[DFT-PBEsol] Sr4Ga10Sn13 (I-43m), (211) surface: specific surface energy = 0.57 J/m²